Q: What does HSE06 ΔSCF on r2SCAN+rVV10 geometries give for a surface Al atom (bonded to 2 F and O, and to 2 F of the adsorbate; level with the adsorbate-free surface's top heavy atom) beside reacted MoF6 (turned into F6MoO (with O from the slab, on Al)) on amorphous Al2O3 with 7.2 F per nm² (coverage 0.90 per nm²) (remark: its lab check passed, but had no case like this; one small patch, and a learned potential made the glass; the surface is metastable, as it has a lower form; its calibration, in a metal, may not carry over; other products may be lower)?
A: The core-level Al 2p3/2 binding energy (from the vacuum level of the adsorbate-free surface, calibrated to one measured line) is 81.84 eV.